Within HSE06 on r²SCAN geometries, an O atom (bonded to 1 In and 3 Zn; 3.18 Å from the defect) at interstitial H (charge +1; as a hydroxyl; nearest metals Ga at 2.5 Å, Zn at 2.5 Å, Zn at 2.7 Å, Ga at 2.8 Å and Ga at 3.0 Å) in InGaZnO4 in the amorphous phase (remark: such values missed their lab check; a learned potential made the glass; includes a lasting rearrangement of the glass) is found to have a quadrupole coupling C_Q of ¹⁷O of -1.45 MHz.